First-principles data

We ran r2SCAN+rVV10 on Al2O3 (amorphous, OH-terminated, rearranged) with Cl substituted for OH at an areal density of 0.9 nm⁻² (periodic surface cell, 1.11 nm² in area) (remark: a rebuilt layer, which a real surface needn't reach; one patch of a glass that a learned potential made) and found that its CBM of the slab's upper half vs. vacuum is -2.25 eV.